DFT results

Formula	Case	Theory	Remark	Vertical emission energy if radiative (hole capture at charge +1) [eV]	Vertical photoionization energy (hole release from charge +2) [eV]
β-gallium(III) oxide	vacancy–Zr defect pair (V_O–Zr_Ga), on the Ga site with 6 O neighbours at a mean 2.00 Å and the O site with 4 Ga neighbours at a mean 2.01 Å, net spin 1 μB at charge +2 and 0 μB at charge +1, in a metastable form at charge +2 and +1	DD-r2SCAN	one charge is never the lowest (negative U); the pair isn't bound at some charges; the host also self-traps holes; such values missed their lab check	1.83	4.40